First-principles data

At the r2SCAN+rVV10 level, the reaction [C7H8N]* + Ru(tmm)(CO)3 → [C7H8N]Ru(tmm)(CO)2* + CO (Ru(tmm)(CO)3 = tricarbonyl(trimethylenemethane)ruthenium) at a full inhibitor layer of p-toluidine (bound by toluidine → C7H8N* + ½ H2; 1.9 per nm²) on clean Ru(0001) (1.57 nm² supercell) (remark: an unconfirmed saddle) shows a reacting Ru-N distance at the transition state of 2.86 Å and a reacting Ru-C distance at the transition state of 2.63 Å.